{"compound": "rhombohedral MoUCa2O6", "space_group": "R3", "method": "hybrid DFT (HSE06)", "theoretical bandgap energy [eV]": 2.56}
{"compound": "orthorhombic Al4Pd4Sc3", "space_group": "Immm", "method": "DFT (r2SCAN)", "ħω_p (intraband, unscreened) [eV]": 3.90, "minimum principal-axis bare plasma energy ħω_p,min [eV]": 3.20, "energy of the lowest plasmon mode [eV]": 13.48, "Q_LSP (−ε′/ε″) at 633 nm": 0.40, "total solar absorptance of an opaque surface [%]": 36, "visible light transmission (VLT) through a 10 nm film [%]": 28}